Computed values

PbZrO3 (P4mm) | PBE | ΔH_f -2.48 eV atom⁻¹
Cr2MnP3 (P-3m1) | PBEsol (remark: doubtful) | ΔH_f -0.59 eV atom⁻¹
C5 Si4 Sn1 (#156) | rev-vdW-DF2 (remark: doubtful: it includes the strain energy of another functional's geometry) | ΔH_f 0.11 eV atom⁻¹
MgZnSe2 (P4/mmm) | WC | ΔH_f -0.82 eV atom⁻¹
barium zirconium tin oxide (Ba4ZrSnO8) (#12) | LDA | ΔH_f -3.10 eV atom⁻¹
CuSbS2 (Pmn21) | PBE+D3(BJ) | ΔH_f -0.26 eV atom⁻¹; vs experiment: CuSbS2 (Pnma): formation enthalpy = -119 kJ/mol, or -0.308 eV/atom (298 K, EMF)
LiCe2ZnIn2 intermetallic (#187) | PBE | ΔH_f -0.30 eV atom⁻¹
Ge2 Sb1 Sc1 Te5 (#160) | LDA (remark: doubtful: it includes the strain energy of another functional's geometry) | ΔH_f -0.39 eV atom⁻¹
titanium niobium nitride (Ti5NbN6) (#164) | PBEsol | ΔH_f -1.83 eV atom⁻¹
In2O3 (P-3m1) | r²SCAN | ΔH_f -1.68 eV atom⁻¹; vs experiment: In2O3 (Ia-3): formation enthalpy = -221.3 kcal/mol (298 K)
TaNbRu2 intermetallic (#47) | PW91 (remark: doubtful: it includes the strain energy of another functional's geometry) | ΔH_f -0.25 eV atom⁻¹
tin mercury selenide (SnHgSe2) (#115) | LDA | ΔH_f -0.07 eV atom⁻¹